DFT results

[MS2] 8H-SiC in P63mc: computed widest gap near the Fermi level = 2.082 eV, computed gap between filled and empty levels = 2.082 eV; vs experimental value: band gap = 2.86 eV (8H, indirect, exciton gap)
[HSE06+D3(BJ)] triclinic TaTe4I in No. 2: computed widest gap near the Fermi level = 0.755 eV, computed gap between filled and empty levels = 0.755 eV
[HSE06 hybrid DFT] tetragonal barium scandium oxide BaSc2O4 in No. 141, Pb replacing Sc (Pb_Sc), 1 in every 8 substituted: computed widest gap near the Fermi level = 3.013 eV, computed gap between filled and empty levels = 0.000 eV
[CAM-B3LYP] trigonal indium antimonide InSb in No. 156, Se replacing In (Se_In), 1 in every 18 substituted (remark: doubtful): computed widest gap near the Fermi level = 1.824 eV, computed gap between filled and empty levels = 1.824 eV; vs experimental value: undoped InSb (sphalerite, F-43m): band gap = 0.18 eV (at Γ)